Computed values

compound, system, theory, remark, result
bare monoclinic HfO2(-111), "O atom (bonded to Mo) of intact adsorbed MoOCl4, coverage 0.76 per nm²", PBEsol ΔSCF on r²SCAN+rVV10 geometries, "its lab check passed, but had no case like this; less sure, as electrons probably drifted into a level that the hole pulls down", "core-level O 1s binding energy (from the vacuum level of the adsorbate-free surface, calibrated to one measured line) 536.77 eV; core-level O 1s binding-energy shift (relative to the substrate's own line) 1.12 eV"
OH-terminated amorphous SiO2 (4.1 OH nm⁻²), "surface O atom (bonded to Si, and to Mo of the adsorbate; accepting an H bond from O; 1.0 Å below the adsorbate-free surface's top heavy atom) beside the adsorbed product of the step O-H* + (O)2MoCl3* → (O)3MoCl2* + HCl (earlier: MoCl5 binds at O-H and loses Cl as HCl, then the grafted group loses Cl as HCl to another O-H), surface concentration Γ = 0.69 nm⁻²", r²SCAN ΔSCF on r²SCAN+rVV10 geometries, "its lab check passed, but had no case like this; one small patch, and a learned potential made the glass; the surface is metastable, as it has a lower form; the product may have lower forms", "core-level O 1s binding energy (from the vacuum level of the adsorbate-free surface, calibrated to one measured line) 536.75 eV; core-level O 1s binding-energy shift (relative to the substrate's own line) -1.46 eV; initial-state part of the O 1s shift (relative to the substrate's own line) -0.54 eV; final-state (screening) part of the O 1s shift (relative to the substrate's own line) -0.92 eV"